DFT results

the aqueous cleavage of the Si-O bond of Si(OSiH3)(CH3)2-OSiH3 (a cluster model of a low-k organosilicate) by OH⁻, 3 further explicit waters, etchant at 1 mol/L, associative path | PBE0-D3(BJ)/SMD//B3LYP-D4 (remark: this method missed its lab check; the change with temperature is unreliable) | log₁₀(k_TST/s⁻¹) per bond (80 °C, [etchant] = 1 M) 0.7
H-saturated Si(001)-(2×1) surface, reaction SiH3CH3(g) + H* → SiH2CH3* + H2(g) (exchange with a surface group; the two bonds swap partners) at a surface Ge atom next to Si, computational cell spanning 2.36 nm^2 | RPBE//r²SCAN+rVV10 (remark: not checked against measurements) | E(pre-reaction complex) − E(surface) − E(gas-phase reactant) 0.21 eV | reaction energy from separated reactants to separated products -0.04 eV
Mo adatom on Mo/Si-terminated A15 Mo3Si(211), ideal bulk truncation, energetically most favorable termination | PBEsol + transition-state theory with r²SCAN vibrations (remark: the same calculation in r2SCAN missed its lab check on pure metals' adatoms; this ideal face wouldn't be stable in equilibrium) | log10 of the defect diffusion coefficient in cm²/s at 300 °C perpendicular to [011̄] -15.5 | log10 of the surface-layer thickness–diffusivity product for mass transport (δD, cm^3 s^-1), 100 °C, across [011̄], at exact stoichiometry -41.9 | log10 of the surface-layer thickness–diffusivity product for mass transport (δD, cm^3 s^-1), 300 °C, across [011̄], at exact stoichiometry -30.8 | log10 of the surface-layer thickness–diffusivity product for mass transport (δD, cm^3 s^-1), 400 °C, across [011̄], at exact stoichiometry -27.7
a-SiCN:H with 39 at.% H (modeled as Si₃₆N₂₂C₂₈H₅₄), reaction Si-CH3 + H2 → Si-H + CH4 of one molecule with one Si-CH3 bond, a single typical 1.87 Å bond between the attacked Si (bound to 2 N, 2 C) and the leaving C (bound to 3 H, 1 Si, angles to the bond 107°, 111°, 115°) | r²SCAN+rVV10 (remark: not checked against measurements; the glass is a bond-switching model) | reactant complex energy with respect to the isolated molecule and the empty glass -0.09 eV